Within CCSD(T)//ωB97X-D3(BJ), the oxidative addition reaction Pt(CH3)2(CO) + HBr → PtH(CH3)2Br(CO) in the gas phase (remark: the same calculation in ωB97M-V missed its lab check on activation energies; part of the path wasn't followed, so the barrier may be higher; its basis overbinds saddles with such heavy atoms, so the barrier is probably too low) is found to have a H(TS) − ΣH(isolated reactants) at 298 K for the singlet path of -41.6 kJ/mol.

the gas-phase ligand exchange between Ta(N(CH3)2)5 and SiH2Cl2 yielding Ta(N(CH3)2)4(SiHCl2) and HN(CH3)2 was studied in PW6B95-D3(BJ)//ωB97X-D3(BJ) (remark: not checked against measurements), where its relative enthalpy ΔH of the singlet TS in step 2 of 2 at 298 K (separated reactants as zero) equals 64.2 kJ/mol.

Within PBE0-D3(BJ)//ωB97X-D3(BJ), the oxidative addition reaction IrCl3 + CH4 → IrH(CH3)Cl3 in the gas phase (remark: the same calculation in ωB97M-V missed its lab check on activation energies; part of the path wasn't followed, so the barrier may be higher; strong spin-orbit coupling is left out) is found to have a H(TS) − H(reactants) at 298 K, triplet path, reactants at infinite separation of 19.2 kJ/mol.

the gas-phase ligand exchange NbI5 + BCl3 → NbClI4 + BCl2I was studied in PBE0-D3(BJ)//ωB97X-D3(BJ) (remark: not checked against measurements), where its relative enthalpy ΔH of the singlet TS in step 1 of 2 at 298 K (separated reactants as zero) equals 1.0 kJ/mol.

the gas-phase ligand exchange CoCp2 + Al(CH3)3 → Co(CH3)Cp + Al(CH3)2Cp was studied in r²SCAN-D4//ωB97X-D3(BJ) (ωB97X-V for some structures) (remark: not checked against measurements; spin-contaminated), where its relative enthalpy of the transition state at 298 K, doublet path, step 2/2, versus separated reactants equals 51.7 kJ/mol.

the gas-phase ligand exchange Ni(dmap)2 + Si2H6 → NiH(dmap) + CH3N(CH3)CH2CH(CH3)OSiH2SiH3 (dmap: 1-dimethylamino-2-propoxide) was studied in PBE0-D3(BJ)//ωB97X-D3(BJ) (remark: not checked against measurements), where its enthalpy of the transition state at 298 K relative to the separated reactants for step 1 of 2 on the triplet pathway equals 0.5 kJ/mol.

Within ωB97M-V//ωB97X-D3(BJ), the O-atom transfer Pt(PF3)3(g) + N2O(g) → PtO(PF3)3(g) + N2(g) (remark: this method missed its lab check on activation energies; strong spin-orbit coupling is left out; a far lower saddle may exist) is found to have an enthalpy of the transition state at 298 K relative to the separated reactants for step 2 of 2 on the triplet pathway of 215.2 kJ/mol.

the gas-phase abstraction Ir(acac)(CO)2 + O → Ir(CH3C(O)CHC(CH2)O)(CO)2 + OH (acac: acetylacetonate) was studied in PBE0-D3(BJ)//ωB97X-D3(BJ) (remark: the same calculation in ωB97M-V missed its lab check on activation energies), where its enthalpy of the transition state at 298 K relative to the separated reactants for step 2 of 2 on the triplet pathway equals 0.1 kJ/mol.

the reaction of PtCl2(CO)2 with SiHCl3 to form Pt(SiCl3)Cl(CO)2 and HCl in the gas phase was studied in r²SCAN-D4//ωB97X-D3(BJ) (remark: not checked against measurements; a lower saddle may exist), where its relative enthalpy ΔH of the singlet TS in step 2 of 2 at 298 K (separated reactants as zero) equals 85.8 kJ/mol.

Within ωB97M-V//ωB97X-D3(BJ), the gas-phase reaction Mo(CH2CHCH2)4 + HI → Mo(CH2CHCH2)3I + CH3CHCH2 (remark: this method missed its lab check on activation energies) is found to have a relative enthalpy ΔH of the singlet TS in step 1 of 2 at 298 K (separated reactants as zero) of 64.8 kJ/mol.

Within PW6B95-D3(BJ)//ωB97X-D3(BJ), the vapor-phase conversion of Co(CH2CHCH2)(CO)3 and TiCl4 into CoCl(CO)3 and Ti(CH2CHCH2)Cl3 by exchange of ligands (remark: not checked against measurements) is found to have a relative enthalpy ΔH of the singlet TS in step 1 of 2 at 298 K (separated reactants as zero) of 69.8 kJ/mol.

Within ωB97M-V//ωB97X-D3(BJ), the gas-phase ligand exchange WH2(O)F2 + BH3 → WH3(O)F + BH2F (remark: not checked against measurements) is found to have a relative enthalpy ΔH of the singlet TS in step 2 of 2 at 298 K (separated reactants as zero) of -88.5 kJ/mol.

the vapor-phase conversion of TaH2Br3 and AlH3 into TaH3Br2 and AlH2Br by exchange of ligands was studied in r²SCAN-D4//ωB97X-D3(BJ) (remark: not checked against measurements), where its relative enthalpy ΔH of the singlet TS in step 1 of 2 at 298 K (separated reactants as zero) equals -114.8 kJ/mol.

Within PBE0-D3(BJ)//ωB97X-D3(BJ), the oxidative addition reaction RhH(PF3)3 + H2 → RhH3(PF3)3 in the gas phase (remark: the same calculation in ωB97M-V missed its lab check on activation energies; DFT didn't confirm the whole path) is found to have a relative enthalpy ΔH of the singlet TS in step 2 of 2 at 298 K (separated reactants as zero) of -32.5 kJ/mol.

Within r²SCAN-D4//ωB97X-D3(BJ), the gas-phase ligand exchange Pt(CH3)2(cod) + SiH2I2 ⟶ Pt(CH3)I(cod) + SiH2ICH3 (cod: 1,5-cyclooctadiene) (remark: not checked against measurements; part of the path wasn't followed, so the barrier may be higher) is found to have a relative enthalpy ΔH of the singlet TS in step 2 of 2 at 298 K (separated reactants as zero) of 86.2 kJ/mol.

Within ωB97M-V//ωB97X-D3(BJ), the gas-phase oxidative addition TaHCp2 + SiH4 → TaH2(SiH3)Cp2 (remark: this method missed its lab check on activation energies; one step's saddle wasn't found in DFT; strong spin-orbit coupling is left out) is found to have an enthalpy of the transition state at 298 K relative to the separated reactants for step 1 of 2 on the triplet pathway of 90.8 kJ/mol.